DFT results

DFT (r2SCAN) run on Pt3Sn4 (space group C2/m) finished: Bader partial charge averaged over Pt sites = -0.98 e, Bader partial charge averaged over Sn sites = 0.73 e
DFT (r2SCAN) run on Sc2InN (space group P63/mmc) finished: Bader partial charge averaged over Sc sites = 1.59 e, Bader partial charge averaged over In sites = -1.15 e, Bader partial charge averaged over N sites = -2.03 e
DFT (r2SCAN) run on BaCuAs2 (space group Cmcm) finished: Bader partial charge averaged over Ba sites = 1.31 e, Bader partial charge averaged over Cu sites = 0.12 e, Bader partial charge averaged over As sites = -0.71 e
r2SCAN+U+rVV10 run on Tl2MnBr4 (space group P2_1/m) finished: Bader partial charge averaged over Tl sites = 0.71 e, Bader partial charge averaged over Mn sites = 1.28 e, Bader partial charge averaged over Br sites = -0.67 e
DFT (r2SCAN) run on MgGe(PO4)2 (space group C2/m) finished: Bader partial charge averaged over Mg sites = 1.79 e, Bader partial charge averaged over Ge sites = 2.66 e, Bader partial charge averaged over P sites = 3.89 e, Bader partial charge averaged over O sites = -1.53 e
DFT (r2SCAN) run on Sc2RhZn3 (space group R-3m) finished: Bader partial charge averaged over Sc sites = 1.50 e, Bader partial charge averaged over Rh sites = -1.51 e, Bader partial charge averaged over Zn sites = -0.50 e
r2SCAN+rVV10 run on Ra2AgBr6 (space group P2_1/c) finished: Bader partial charge averaged over Ag sites = 0.64 e, Bader partial charge averaged over Ra sites = 1.61 e, Bader partial charge averaged over Br sites = -0.64 e
DFT (r2SCAN) run on La3MnAl3Ge2 (space group P-62m) finished: Bader partial charge averaged over La sites = 1.31 e, Bader partial charge averaged over Mn sites = -0.72 e, Bader partial charge averaged over Al sites = 0.08 e, Bader partial charge averaged over Ge sites = -1.71 e
DFT (r2SCAN) run on Pd3GaAs (space group Pmc2_1) finished: Bader partial charge averaged over Pd sites = -0.26 e, Bader partial charge averaged over Ga sites = 0.64 e, Bader partial charge averaged over As sites = 0.15 e
r2SCAN+rVV10 run on C14H18BrClN2 (space group P-1) finished: Bader partial charge averaged over C sites = 0.08 e, Bader partial charge averaged over H sites = 0.10 e, Bader partial charge averaged over N sites = -1.08 e, Bader partial charge averaged over Br sites = -0.12 e, Bader partial charge averaged over Cl sites = -0.76 e
r2SCAN+rVV10 run on Ta2PtTe6 (space group C2/m) finished: Bader partial charge averaged over Pt sites = -0.44 e, Bader partial charge averaged over Ta sites = 1.37 e, Bader partial charge averaged over Te sites = -0.38 e
DFT (r2SCAN) run on Sc3Zn3Ga (space group Imm2) finished: Bader partial charge averaged over Sc sites = 1.41 e, Bader partial charge averaged over Zn sites = -1.09 e, Bader partial charge averaged over Ga sites = -0.97 e
DFT (r2SCAN) run on La2RuGe2 (space group C2/m) finished: Bader partial charge averaged over La sites = 1.30 e, Bader partial charge averaged over Ru sites = -0.79 e, Bader partial charge averaged over Ge sites = -0.91 e
r2SCAN+U run on FeScO3 (space group P63/mmc) finished: Bader partial charge averaged over Fe sites = 1.89 e, Bader partial charge averaged over Sc sites = 2.13 e, Bader partial charge averaged over O sites = -1.34 e
r2SCAN+rVV10 run on CsRb2PbBr5 (space group Immm) finished: Bader partial charge averaged over Cs sites = 0.89 e, Bader partial charge averaged over Rb sites = 0.85 e, Bader partial charge averaged over Pb sites = 1.16 e, Bader partial charge averaged over Br sites = -0.75 e
r2SCAN+rVV10 run on tristrontium diantimonide (space group I-42d) finished: Bader partial charge averaged over Sr sites = 1.37 e, Bader partial charge averaged over Sb sites = -2.05 e
DFT (r2SCAN) run on Au4Zn (space group I4/m) finished: Bader partial charge averaged over Au sites = -0.18 e, Bader partial charge averaged over Zn sites = 0.73 e
r2SCAN+rVV10 run on C15H10Cl2N2O2 (space group P-1) finished: Bader partial charge averaged over C sites = 0.19 e, Bader partial charge averaged over H sites = 0.13 e, Bader partial charge averaged over O sites = -1.18 e, Bader partial charge averaged over N sites = -0.69 e, Bader partial charge averaged over Cl sites = -0.23 e
DFT (r2SCAN) run on HfTi2Ni2Pd2As4 (space group Pm) finished: Bader partial charge averaged over Hf sites = 1.77 e, Bader partial charge averaged over Ti sites = 1.45 e, Bader partial charge averaged over Ni sites = -0.19 e, Bader partial charge averaged over Pd sites = -0.49 e, Bader partial charge averaged over As sites = -0.83 e
DFT (r2SCAN) run on SrCaNi4Sn2 (space group P-6m2) finished: Bader partial charge averaged over Sr sites = 1.37 e, Bader partial charge averaged over Ca sites = 1.40 e, Bader partial charge averaged over Ni sites = -0.57 e, Bader partial charge averaged over Sn sites = -0.25 e
DFT (r2SCAN) run on SrMg2Zn2Ga2 (space group R-3m) finished: Bader partial charge averaged over Sr sites = 1.37 e, Bader partial charge averaged over Mg sites = 1.47 e, Bader partial charge averaged over Zn sites = -0.61 e, Bader partial charge averaged over Ga sites = -1.54 e
r2SCAN+rVV10 run on AgAuSnSe4 (space group Imma) finished: Bader partial charge averaged over Ag sites = 0.32 e, Bader partial charge averaged over Au sites = 0.22 e, Bader partial charge averaged over Sn sites = 1.34 e, Bader partial charge averaged over Se sites = -0.47 e
DFT (r2SCAN) run on Ca2Pd3Au (space group R-3m) finished: Bader partial charge averaged over Ca sites = 1.39 e, Bader partial charge averaged over Pd sites = -0.65 e, Bader partial charge averaged over Au sites = -0.82 e
r2SCAN+rVV10 run on Cs3PaPu3Se8 (space group R-3m) finished: Bader partial charge averaged over Cs sites = 0.79 e, Bader partial charge averaged over Pa sites = 2.11 e, Bader partial charge averaged over Pu sites = 1.74 e, Bader partial charge averaged over Se sites = -1.21 e
DFT (r2SCAN) run on Ca2PdCu4Ge3 (space group P-4m2) finished: Bader partial charge averaged over Ca sites = 1.42 e, Bader partial charge averaged over Pd sites = -0.56 e, Bader partial charge averaged over Cu sites = -0.22 e, Bader partial charge averaged over Ge sites = -0.47 e
DFT (r2SCAN) run on TlPTeO5 (space group P-1) finished: Bader partial charge averaged over Tl sites = 0.84 e, Bader partial charge averaged over P sites = 3.86 e, Bader partial charge averaged over Te sites = 2.49 e, Bader partial charge averaged over O sites = -1.44 e
DFT (r2SCAN) run on Na2HfSeS2 (space group C2/m) finished: Bader partial charge averaged over Na sites = 0.86 e, Bader partial charge averaged over Hf sites = 2.25 e, Bader partial charge averaged over Se sites = -1.31 e, Bader partial charge averaged over S sites = -1.33 e
r2SCAN+rVV10 run on PbCdInCl5 (space group C2/c) finished: Bader partial charge averaged over Pb sites = 1.35 e, Bader partial charge averaged over Cd sites = 1.18 e, Bader partial charge averaged over In sites = 0.82 e, Bader partial charge averaged over Cl sites = -0.67 e
DFT (r2SCAN) run on Ga3Sn (space group Cmcm) finished: Bader partial charge averaged over Ga sites = -0.04 e, Bader partial charge averaged over Sn sites = 0.11 e
r2SCAN+U run on RbBe2VF8 (space group R-3) finished: Bader partial charge averaged over Rb sites = 0.93 e, Bader partial charge averaged over Be sites = 1.78 e, Bader partial charge averaged over V sites = 2.17 e, Bader partial charge averaged over F sites = -0.83 e
DFT (r2SCAN) run on Ti2Pd4Cu3 (space group C2/m) finished: Bader partial charge averaged over Ti sites = 1.53 e, Bader partial charge averaged over Pd sites = -0.68 e, Bader partial charge averaged over Cu sites = -0.12 e
DFT (r2SCAN) run on Rh4Pt5Cu (space group P4/mmm) finished: Bader partial charge averaged over Rh sites = 0.21 e, Bader partial charge averaged over Pt sites = -0.24 e, Bader partial charge averaged over Cu sites = 0.38 e